Calculated properties

SevenNet-l3i5 (machine-learned potential) gives Cr(W) in C5 Hf2 Ta2 W1 (space group R-3m, No. 166) (1 in every 4 substituted) an energy of substitution of -0.06 eV.
rev-vdW-DF2 gives Mn1 Ni1 S1 Se3 (space group Cm, No. 8) a volume per atom of 18.2 Å³/atom.
r²SCAN+rVV10 gives a neutral I interstitial in TiI2O7 (space group Cmc21) (40-atom cell) (remark: doubtful: the cells may differ in a second way, such as a distortion that only some of them made, so their differences needn't come from the stated change) a calculated width of the largest electronic gap close to E_F of 1.617 eV.
EAM (force field) gives an Ag1 Cu2 Pt1(11-20) slab (space group R-3m, No. 166) (4.1 Å thick film) a γ_surf of 1.94 J/m2.